{"formula": "TaWC2", "sg": "Pmm2", "xc": "r²SCAN+rVV10", "density of electronic states g(E) within roughly 0.4 eV on either side of the Fermi level [states/eV per atom]": 0.538}
{"formula": "orthorhombic CoN3Th2", "sg": "Immm, No. 71", "case": "(100) surface plane, 7.0 Å slab", "xc": "DFT-r2SCAN", "net spin moment [μB per atom]": 0.19}
{"formula": "rhombohedral Fe9GdY2", "sg": "R3m, No. 160", "xc": "DFT-PBE", "volume per atom [Å³ per atom]": 15.2}
{"formula": "gamma-In2S3", "case": "ultrathin sheet, 2L", "xc": "PBE+D3(BJ)", "theoretical E_gap [eV]": 0.83, "experiment": "In2S3 (γ, P-3m1): optical gap = 1.44 eV (300 K, Sb-doped, absorption)"}
{"formula": "orthorhombic HfO4W", "sg": "Cmmm, No. 65", "xc": "DFT-PBE", "density of electronic states g(E) within roughly 0.2 eV on either side of the Fermi level [states/eV per atom]": 0.722}
{"formula": "cubic CdCl6Cs2Hg", "sg": "Fm-3m, No. 225", "xc": "PET-MAD-S 1.6 (machine-learned potential)", "E_form [eV atom⁻¹]": -1.62}
{"formula": "rhombohedral ordered AlP0.6As0.4", "sg": "R3m, No. 160", "case": "(11-20) surface plane, 7.9 Å slab", "xc": "DFT-PBE", "remark": "doubtful: it includes the strain energy of another functional's geometry", "surface energy γ [J/m²]": 0.80}
{"formula": "rock-salt PbSe", "case": "(001) surface plane, 15.4 Å slab", "xc": "DFT-r2SCAN", "surface energy γ [J/m²]": 0.24}
{"formula": "cubic F6KNaZn2", "sg": "Fm-3m, No. 225", "xc": "DFT (LDA)", "remark": "doubtful: it includes the strain energy of another functional's geometry", "E_form [eV atom⁻¹]": -2.64}
{"formula": "rhombohedral AlO3Sc", "sg": "R3c, No. 161", "case": "(11-20) surface plane, 5.0 Å slab", "xc": "MACE-MPA-0 (machine-learned potential)", "surface energy γ [J/m²]": 1.29}
{"formula": "orthorhombic ordered GaP0.4As0.6", "sg": "Imm2, No. 44", "xc": "DFT (LDA)", "remark": "doubtful: it includes the strain energy of another functional's geometry", "E_form [eV atom⁻¹]": -0.34}
{"formula": "vacancy-ordered double perovskite Cl6Cs2Te", "case": "(111) surface plane, 12.1 Å slab", "xc": "DFT-r2SCAN", "mean nearest-neighbour distance [Å]": 2.802, "slab thickness between the outermost nuclei [Å]": 9.040, "minimum interatomic distance [Å]": 2.547}
{"formula": "cubic Cu2Mg", "sg": "Fd-3m, No. 227", "case": "neutral O in an interstitial position, Cu-rich limit, 24-atom supercell", "xc": "SCAN", "remark": "doubtful: it includes the strain energy of another functional's geometry", "ΔE_f [eV]": -2.21}
{"formula": "WC-type NbN", "sg": "P-6m2", "case": "(11-20) surface, 7.3 Å film", "xc": "DFT-PBEsol", "surface energy γ [J/m²]": 3.21}
{"formula": "CdSe", "sg": "Cmc21", "case": "As substituting for Se, under -0.8% of biaxial strain in the (11-20) plane, 6.25% As", "xc": "DFT-PBEsol", "theoretical largest eigenvalue gap in the neighborhood of the Fermi level [eV]": 0.443, "theoretical energy gap between occupied and unoccupied states [eV]": 0.000, "experiment": "undoped CdSe (P63mc): band gap = 1.7 eV (bulk)"}
{"formula": "wurtzite InN", "sg": "P63mc, No. 186", "case": "(11-20) surface plane, 7.2 Å slab", "xc": "DFT-PBE", "ionization potential [eV]": 5.35}
{"formula": "Ni2MnFe", "sg": "P4/mmm", "xc": "DFT-PBE", "min. optical phonon freq. at Γ (imag. as negative) [1/cm]": 145.8}
{"formula": "Al2Ir", "sg": "P4/mmm", "case": "Ag substituting for Ir, 1 in 8", "xc": "DFT-r2SCAN", "density of electronic states g(E) within roughly 0.4 eV on either side of the Fermi level [states/eV per atom]": 0.324}
{"formula": "rock-salt TiN", "sg": "Fm-3m", "case": "(110) surface, 8.9 Å film", "xc": "DFT-r2SCAN", "density of electronic states g(E) within roughly 0.2 eV on either side of the Fermi level [states/eV per atom]": 0.363}
{"formula": "hexagonal Se4TaW", "sg": "P-6m2, No. 187", "case": "neutral Se antisite on the W site, 24-atom host supercell", "xc": "rev-vdW-DF2", "mean radial displacement of the defect's first coordination shell (positive outward) [Å]": 0.114, "maximum host-atom displacement [Å]": 0.182}
{"formula": "C", "case": "Si substituting for C in a sheet, 3.12% Si", "xc": "DFT-PBE", "remark": "doubtful", "ionization potential [eV]": 4.47}
{"formula": "tetragonal ordered Ta0.5Nb0.5Se4", "sg": "P422, No. 89", "case": "(100) surface plane, 6.0 Å slab", "xc": "DFT (LDA)", "theoretical E_gap [eV]": 0.00}
{"formula": "Fe", "case": "(111)-oriented film, thickness of about 8 Å, with substitution of the outermost Fe by Mn", "xc": "PW91", "work function [eV]": 3.73}
{"formula": "cubic ordered Si0.5Sn0.375Ge0.125", "sg": "P-43m, No. 215", "xc": "DFT-PBEsol", "E_form [eV atom⁻¹]": 0.13}